Calculated properties

Formula, Case, Method, Remark, d_min(W–F) [Å], Length of the longest tungsten–fluorine bond [Å], W–Ru(surf) bond length [Å], Perpendicular height above the outermost heavy atom of the adsorbate-free substrate [Å]
bare Ru(0001) surface, "W atom (in F4W; bonded to 4 F, and to Ru of the surface) of the adsorbed product of the step WF5* → WF4* + F* (earlier: WF6 dissociates at its bond to F), coverage 0.99 per nm²", r²SCAN+rVV10, the product may have lower forms, 1.85, 1.95, 2.28, 2.3